formula  system  functional  remark  result
amorphous SiO2 presenting 1.4 free OH per nm²  ligand transfer O* + BF3 → O-BF2* + F*, which hands F to a top Si atom (originally bonded to 4 O), 1.45 nm² slab cell  RPBE//r²SCAN+rVV10  not checked against measurements; one patch of a glass that a learned potential made; the site is in a strained three-membered ring; the surface is metastable, as it has a lower form  activation barrier (from the adsorbed state) 0.29 eV; transition-state energy (relative to the separated reactants) 0.48 eV; reverse barrier 1.54 eV; overall barrier (largest rise from any state to a later one) 0.48 eV
otherwise clean α phase of the c(4×4) reconstruction of GaAs(001)  reaction H2(g) + CH3* → H* + CH4(g) (exchange with a surface group; the molecule's H atom bonds to the surface group's C atom, and the rest of the molecule stays on the surface) at a surface Ga atom, H adsorbed on an adjacent As atom, dimer at the centre of its block, A = 1.28 nm²  RPBE//r²SCAN+rVV10  not checked against measurements  activation barrier (from the adsorbed state) 1.80 eV; reverse barrier (from the adsorbed products) 1.37 eV; overall barrier (largest rise from any state to a later one, desorption included) 1.84 eV